According to r2SCAN, CsKPdC2 [P3m1] has a CBM effective mass of 0.53 mₑ.